First-principles data

clean (110) surface of tungsten, reaction Hf(NEtMe)4 → C12H31HfN4* + H* (by C-H scission; Hf(NEtMe)4 = tetrakis(ethylmethylamido)hafnium) at a full inhibitor layer of bis(dimethylamino)dimethylsilane (bound by SiMe2(NMe2)2 → SiC4H12N* + C2H6N*; 1.3 per nm²), less one molecule per cell,, 1.48 nm² surface unit cell, gas-phase pressure of 10 Pa
functional: transition-state theory on optB88-vdW//r2SCAN+rVV10
remark: not checked against measurements; with estimated vibrations
activation energy for reaction out of the adsorbed state from the Arrhenius equation at 250 °C: 0.42 eV
decadic logarithm of the rate coefficient in s⁻¹ for reaction out of the adsorbed state at 250 °C: 9.0
log10 of the back-reaction rate constant in s⁻¹ at 250 °C: 3.3
log10 of the reaction probability at 250 °C: 0.0

amorphous Si3N4 with 4.3 NH2 and 4.3 NH per nm², reaction N-H* + HfCp(NMe2)3 → N-Hf(C5H5)(NMe2)2* + HNMe2 (HfCp(NMe2)3 = (cyclopentadienyl)tris(dimethylamido)hafnium) at a full inhibitor layer of CF3COOH (bound by CF3COOH + NH2* → C2O2F3* + NH3; 3.4 per nm²), less one molecule per cell,, 1.16 nm² cell, gas at 10 Pa
functional: transition-state theory on rev-vdW-DF2//r2SCAN+rVV10
remark: not checked against measurements; an unconfirmed saddle; its edge-sharing tetrahedra may be unusually reactive; one patch of a glass that a learned potential made; the slab has a lower form; with estimated vibrations
activation energy for reaction out of the adsorbed state from the Arrhenius equation at 250 °C: 1.71 eV
decadic logarithm of the rate coefficient in s⁻¹ for reaction out of the adsorbed state at 250 °C: -7.7
log10 of the back-reaction rate constant in s⁻¹ at 250 °C: 11.3
log10 of the reaction probability at 250 °C: -19.3

methylated amorphous SiO2 (a model of SiOCH), with 2.8 Si-CH3 and 1.4 OH per nm², reaction O-H* + SiH2(NEt2)2 → O-SiH2(NEt2)* + HNEt2 (SiH2(NEt2)2 = bis(diethylamino)silane), 1.45 nm² cell, gas at 10 Pa
functional: transition-state theory on optB88-vdW//r2SCAN+rVV10
remark: r2SCAN+rVV10 missed its lab check on sticking probabilities; a higher saddle may lie on the way; one patch of a glass that a learned potential made; the slab may have a lower form
activation energy for reaction out of the adsorbed state from the Arrhenius equation at 250 °C: 0.45 eV
decadic logarithm of the rate coefficient in s⁻¹ for reaction out of the adsorbed state at 250 °C: 7.7
log10 of the back-reaction rate constant in s⁻¹ at 250 °C: 7.9
log10 of the reaction probability at 250 °C: -0.5

non-crystalline Al2O3 with 7.2 surface OH groups per square nanometer, reaction O-H* + HfCp(OMe)3 → O-Hf(C5H5)(OMe)2* + MeOH (HfCp(OMe)3 = (cyclopentadienyl)trimethoxohafnium), 1.11 nm² surface unit cell, gas-phase pressure of 10 Pa
functional: transition-state theory on HSE06-D3(BJ)//r2SCAN+rVV10
remark: r2SCAN+rVV10 missed its lab check on sticking probabilities; a lower path may exist; one patch of a glass that a learned potential made; the slab has a lower form
activation energy for reaction out of the adsorbed state from the Arrhenius equation at 250 °C: 0.18 eV
decadic logarithm of the rate coefficient in s⁻¹ for reaction out of the adsorbed state at 250 °C: 9.9
log10 of the back-reaction rate constant in s⁻¹ at 250 °C: 11.1
log10 of the reaction probability at 250 °C: 0.0